crystal  symmetry  case  functional  metastable transition level above valence band (0/-1) [eV]  metastable transition level above valence band (-1/-2) [eV]
monoclinic HfO2  P21/c  oxygen-titanium pair (O_i–Ti_Hf)  r²SCAN  1.78  1.33